vertical SnSb2Te4/ZrS3 heterostructure of monolayers / r2SCAN+rVV10 with HSE06 band edges (remark: this method failed a lab check: barrier for holes) / VBO (ZrS3 relative to SnSb2Te4) -1.53 eV
vertical ZrNBr/SiH heterostructure of monolayers / r2SCAN+rVV10 with HSE06 band edges (remark: this method failed a lab check: barrier for holes) / VBO (SiH relative to ZrNBr) 1.44 eV
Mo0.25W0.75Se2 on MoTe2 / r2SCAN+rVV10 with HSE06 band edges (remark: this method failed a lab check: barrier for holes) / VBO (MoTe2 relative to Mo0.25W0.75Se2) 0.257 eV
vertical PtTe2/GaGeTe heterostructure of monolayers / r2SCAN+rVV10 with HSE06 band edges (remark: this method failed a lab check: barrier for holes) / VBO (GaGeTe relative to PtTe2) -0.833 eV